Simulation summary

Q: What does r2SCAN+D3(BJ) give for SSe$_{3}$SnTi (P3m1, No. 156) (on the lattice of SnGeSSe3)?
A: The average nearest-neighbor distance is 2.593 angstrom and the avg. NN distance at the Ti site (6 neighbors) is 2.579 angstrom.

Q: What does r2SCAN meta-GGA give for GeSi3 (P2/m) (-2.4% biaxial strain in the (100) plane, other dimensions held)?
A: The average nearest-neighbor distance is 2.328 angstrom, the d$_{min}$(Si–first shell) is 2.320 angstrom and the maximum first-shell bond length around silicon is 2.359 angstrom.

Q: What does DFT (PBEsol) give for an isolated sheet of C (+2% uniaxial strain in its plane, at right angles to a shortest lattice vector)?
A: The average nearest-neighbor distance is 1.425 angstrom, the thickness excluding van der Waals radii is 0.000 angstrom, the d$_{min}$(C–first shell) is 1.425 angstrom, the maximum first-shell bond length around carbon is 1.443 angstrom and the transverse in-plane strain ε$_{trans}$ is -0.346 %.

Task: estimate the DFT (PBE) result for Al$_{2}$Ga$_{2}$GeO$_{8}$ (C2/m, No. 12) (+2.4% uniaxial strain along [001], other dimensions held).
Answer: average nearest-neighbor distance 1.837 angstrom, d$_{min}$(O–first shell) 1.773 angstrom and maximum first-shell bond length around oxygen 1.974 angstrom

Q: What does DFT (PBEsol) give for S$_{2}$SeTeZn$_{4}$ (P3m1, No. 156) (+4.5% uniaxial strain along [0001], other dimensions held)?
A: The average nearest-neighbor distance is 2.433 angstrom, the d$_{min}$(Zn–first shell) is 2.382 angstrom and the maximum first-shell bond length around zinc is 2.706 angstrom.

Task: estimate the DFT (PBEsol) result for AlBiInP (R3m, No. 160) (-4.5% biaxial strain in the (0001) plane, other dimensions held).
Answer: average nearest-neighbor distance 2.444 angstrom, d$_{min}$(P–first shell) 2.322 angstrom and maximum first-shell bond length around phosphorus 2.519 angstrom

Task: estimate the PBE+D3(BJ) result for S$_{2}$SeTeTi$_{2}$ (P3m1, No. 156) (on the lattice of Sn2S2SeTe).
Answer: average nearest-neighbor distance 2.561 angstrom and avg. NN distance at the Ti site (6 neighbors) 2.610 angstrom

Q: What does rev-vdW-DF2 give for Ga3B3N4P2 (P3m1) (on the lattice of Al3B3N4P2)?
A: The average nearest-neighbor distance is 1.865 angstrom and the mean distance between the Ga site and its first-shell neighbors is 1.813 angstrom.